Simulation summary

Measurements on CdBr2 (CdCl2 type, R-3m) find a formation enthalpy of -75.35 kcal/mol (298 K).
Task: estimate the LAK result for cubic CdBr2 in Fm-3m, no. 225.
Answer: formation enthalpy -1.00 eV atom⁻¹

Task: estimate the DFT-HSE06 result for trigonal CdHgZn4Te6 in P3m1, no. 156.
Answer: formation enthalpy -0.54 eV atom⁻¹

Q: What does AM05 give for Li2CdSnTe4 in I-42m (remark: doubtful: it includes the strain energy of another functional's geometry)?
A: The formation enthalpy is -0.51 eV atom⁻¹.

Task: estimate the DFT (LDA) result for rhombohedral Sc2N in R-3m, no. 166.
Answer: formation enthalpy -1.60 eV atom⁻¹

Task: estimate the MACE-MPA-0 (machine-learned potential) result for tetragonal TiAu3In2 in P4/mmm, no. 123.
Answer: formation enthalpy -0.23 eV atom⁻¹

Q: What does DFT-HSE06 give for HfNb2Si6 in C222?
A: The formation enthalpy is -0.59 eV atom⁻¹.

Task: estimate the r²SCAN+D3(BJ)-ATM result for Mg2Y2Cu2AsP3 in Cm.
Answer: formation enthalpy -1.05 eV atom⁻¹

Q: What does MACE-MPA-0 (machine-learned potential) give for orthorhombic Ta3Nb2Mo in Cmmm, no. 65?
A: The formation enthalpy is -0.07 eV atom⁻¹.

Task: estimate the DFT-r2SCAN result for trigonal ZrTi5O3 in P31m, no. 157.
Answer: formation enthalpy -1.94 eV atom⁻¹

Task: estimate the rVV10 result for tetragonal PdPtNi2GeSi in P4mm, no. 99.
Answer: formation enthalpy -0.46 eV atom⁻¹

Q: What does AM05 give for W2CoIr3 in R-3m (remark: not the ground state)?
A: The formation enthalpy is 0.15 eV atom⁻¹.

Task: estimate the MS-B86bl result for tetragonal BaCdIn3 in I4mm, no. 107.
Answer: formation enthalpy -0.43 eV atom⁻¹